Simulation summary

We ran r2SCAN meta-GGA on Ni₄Cu₂Ag₂InSn₃ [No. 44] and found that its mean distance from Sn to its 6 nearest neighbours is 2.622 Å.